Relaxed structures from a DFT study of the reaction Rh(C2H4)2(Cp)* → Rh(C2H4)2* + (Cp)* on Rh(211) precovered with 1.7 (Cp) per nm²

They can include metastable forms and reference structures, such as a clean host or a free molecule. Learned potentials proposed many of the starting structures, and made any amorphous part.

A slab (C15H15Rh120), relaxed in rev-vdW-DF2 with the first 60 atoms held:
150
Lattice="13.4753 0 0 -2.6951 13.2031 0 0 0 25" pbc="T T F"
Rh 6.738 0 6
Rh -0.27 1.32 6
Rh 6.199 2.641 6
Rh -0.808 3.961 6
Rh 5.66 5.281 6
Rh -1.347 6.601 6
Rh 5.121 7.922 6
Rh -1.887 9.242 6
Rh 4.582 10.562 6
Rh -2.426 11.883 6
Rh 2.156 0.44 6.778
Rh 8.624 1.76 6.778
Rh 1.617 3.081 6.778
Rh 8.085 4.401 6.778
Rh 1.078 5.721 6.778
Rh 7.546 7.042 6.778
Rh 0.539 8.362 6.778
Rh 7.007 9.682 6.778
Rh 0 11.002 6.778
Rh 6.468 12.323 6.778
Rh 11.05 0.88 7.556
Rh 4.043 2.2 7.556
Rh 10.511 3.521 7.556
Rh 3.504 4.841 7.556
Rh 9.972 6.161 7.556
Rh 2.965 7.482 7.556
Rh 9.433 8.802 7.556
Rh 2.426 10.122 7.556
Rh 8.894 11.443 7.556
Rh 1.887 12.763 7.556
Rh 0 0 8.334
Rh 6.468 1.32 8.334
Rh -0.539 2.641 8.334
Rh 5.929 3.961 8.334
Rh -1.078 5.281 8.334
Rh 5.39 6.601 8.334
Rh -1.617 7.922 8.334
Rh 4.851 9.242 8.334
Rh -2.156 10.562 8.334
Rh 4.312 11.883 8.334
Rh 8.894 0.44 9.112
Rh 1.887 1.76 9.112
Rh 8.355 3.081 9.112
Rh 1.347 4.401 9.112
Rh 7.816 5.721 9.112
Rh 0.808 7.042 9.112
Rh 7.277 8.362 9.112
Rh 0.27 9.682 9.112
Rh 6.738 11.002 9.112
Rh -0.269 12.323 9.112
Rh 4.312 0.88 9.89
Rh 10.78 2.2 9.89
Rh 3.773 3.521 9.89
Rh 10.241 4.841 9.89
Rh 3.234 6.161 9.89
Rh 9.702 7.482 9.89
Rh 2.695 8.802 9.89
Rh 9.163 10.122 9.89
Rh 2.156 11.443 9.89
Rh 8.624 12.763 9.89
Rh 12.647 3.96 10.649
Rh 13.187 1.317 10.652
Rh 6.173 2.636 10.655
Rh 5.635 5.286 10.66
Rh 12.11 6.604 10.662
Rh 5.104 7.921 10.663
Rh 11.579 9.241 10.663
Rh 4.567 10.555 10.666
Rh 11.036 11.875 10.664
Rh 4.021 13.193 10.66
Rh 2.134 0.428 11.405
Rh 8.598 1.753 11.386
Rh 1.591 3.072 11.394
Rh 8.056 4.407 11.394
Rh 1.051 5.721 11.401
Rh 7.518 7.051 11.42
Rh 0.525 8.372 11.412
Rh 6.995 9.665 11.414
Rh -0.008 10.995 11.419
Rh 6.449 12.306 11.39
Rh 11.046 0.87 12.173
Rh 4.038 2.201 12.192
Rh 10.506 3.53 12.171
Rh 3.504 4.827 12.203
Rh 9.969 6.183 12.196
Rh 2.967 7.496 12.199
Rh 9.436 8.804 12.191
Rh 2.428 10.132 12.196
Rh 8.904 11.425 12.198
Rh 1.889 12.768 12.232
Rh 13.465 -0.001 13.035
Rh 6.477 1.319 13.014
Rh 12.925 2.65 13.034
Rh 5.933 3.96 13.002
Rh 12.38 5.284 13.028
Rh 5.389 6.61 13.045
Rh -1.615 7.927 13.033
Rh 4.858 9.252 13.035
Rh -2.152 10.557 13.031
Rh 4.312 11.888 13.038
Rh 8.875 0.449 13.691
Rh 1.831 1.766 13.678
Rh 8.345 3.068 13.688
Rh 1.333 4.391 13.689
Rh 7.806 5.686 13.68
Rh 0.787 7.007 13.676
Rh 6.714 11.034 13.68
Rh -0.3 12.349 13.686
Rh 7.228 8.353 13.829
Rh 0.213 9.658 13.82
Rh 10.724 2.189 14.407
Rh 10.191 4.794 14.408
Rh 3.167 6.151 14.4
Rh 8.562 12.787 14.408
Rh 4.276 0.923 14.476
Rh 3.739 3.542 14.535
Rh 9.648 7.446 14.472
Rh 2.636 8.764 14.473
Rh 9.098 10.135 14.473
Rh 2.076 11.428 14.472
C 7.37 8.374 15.993
C 0.338 9.63 15.978
H 6.308 3.623 16.087
C 5.34 3.136 16.198
H -0.695 9.384 16.25
C 0.886 10.975 16.249
C 5.162 1.684 16.282
C 8.445 7.396 16.277
H 6.332 8.156 16.267
C 1.441 8.687 16.275
C 7.961 9.702 16.275
H 5.986 1.008 16.516
C 3.757 1.451 16.518
H 0.241 11.813 16.508
C 3.11 2.77 16.582
C 4.125 3.785 16.597
H 8.239 6.367 16.572
H 1.262 7.654 16.576
C 9.656 8.108 16.574
C 2.624 9.439 16.581
C 9.356 9.539 16.574
H 7.357 10.563 16.561
C 2.28 10.861 16.573
H 2.07 2.922 16.866
H 4.022 4.815 16.937
H 3.327 0.575 17.003
H 10.538 7.68 17.054
H 3.519 9.046 17.065
H 9.989 10.284 17.056
H 2.882 11.621 17.073
